First-principles data

La2Cu4ZnSn [P-3m1]
functional: r2SCAN
avg. Bader charge (La): 1.41 e
avg. Bader charge (Cu): -0.57 e
avg. Bader charge (Zn): -0.13 e
avg. Bader charge (Sn): -0.44 e

C₁₀H₁₁BrO [P2₁]
functional: r²SCAN+rVV10
electron effective mass along b: 1.6 m0
electron effective mass in a direction tilted 2 degrees from the a axis: 9.9 m0
effective mass of electrons at an angle of 2° to the normal of the ab plane: 37 m0

As1 Ge1 P1 [P1]
functional: r²SCAN+rVV10 shifted to the HSE06 gap
calculated offset of the absorption onset above the band gap: 0.48 eV
direct absorption edge (α = 10 μm⁻¹): 1.75 eV
absorption coefficient at 589 nm from direct transitions: 19 per μm
maximum theoretical PV efficiency for a 0.5-micrometer-thick absorber (direct absorption only): 15.2 %

C1 Fe2 Si2 Sr2 [C2/m]
functional: r2SCAN
mean Bader atomic volume of strontium: 18.7 Å3
mean Bader atomic volume of iron: 15.0 Å3
mean Bader atomic volume of silicon: 24.6 Å3
mean Bader atomic volume of carbon: 15.1 Å3

Cu2 Nb1 [P6/mmm]
functional: r2SCAN
spectral width of the hyperbolic regime: 0.41 eV
absorptive part ε2 of the interband dielectric function averaged from 800 to 2500 nm: 29

Ba5 N6 Si2 [P2₁2₁2₁]
functional: r²SCAN shifted to the HSE06 gap
calculated offset of the absorption onset above the band gap: 0.22 eV
direct absorption edge (α = 10 μm⁻¹): 3.25 eV
absorption coefficient at 589 nm from direct transitions: 0.00 per μm
maximum theoretical PV efficiency for a 0.5-micrometer-thick absorber (direct absorption only): 8.6 %

Ac4Ti4O11 [Pm]
functional: r²SCAN+U
per-atom electron population of the occupied Ac(6d) states: 1.2
Ac 6d-band center vs. VBM (occupied states): -5.49 eV
per-atom electron population of the occupied Ac(5f) states: 0.4
Ac 5f-band center vs. VBM (occupied states): -5.32 eV
per-atom electron population of the occupied Ti(3d) states: 2.2
Ti 3d-band center vs. VBM (occupied states): -4.05 eV

Ag3 Se8 Sn3 [R3̄m], 119Sn Mössbauer spectrum
functional: r²SCAN+rVV10
Sn isomer shift relative to CaSnO₃ or SnO₂: 1.53 mm/s
tin quadrupole splitting Δ: -0.45 mm/s
electric field gradient (EFG) Vzz at tin nuclei: 5.37 ×10²¹ V/m²
EFG asymmetry (Sn): 0.29